Calculated properties

| Compound | Symmetry | System | Functional | Remark | Oxygen-17 quadrupole coupling constant (QCC) [MHz] | Spin-up minus spin-down electron count in the atom's Voronoi cell [electrons] |
|---|---|---|---|---|---|---|
| ordered Hf0.5Zr0.5O2 | Pc, no. 7 | F substituting for O next to F substituting for O (F_O–F_O), polar orthorhombic phase, Hf and Zr in alternate (001) planes, charge +1, spin 1/2, on the O site with 1 Hf and 2 Zr at a mean 2.11 Å and the O site with 2 Hf and 1 Zr at a mean 2.11 Å, about C1 symmetry, nucleus: O with 2 Zr at 2.13 to 2.14 Å and 2 Hf at 2.13 to 2.28 Å, 2.13 Å from the atom with the most spin | r²SCAN on HSE06 geometries | this charge is never the stable one | 1.01 | 0.064 |
| HfO2 | Pca21, no. 29 | N substituting for O next to Zr substituting for Hf (N_O–Zr_Hf), charge 0, spin 1/2, on the O site with 3 Hf at a mean 2.10 Å, about C1 symmetry, nucleus: O with 4 Hf at 2.12 to 2.26 Å, 2.8 Å from the atom with the most spin | r²SCAN on HSE06 geometries | the electron may be partly the host's own | -1.15 | 0.027 |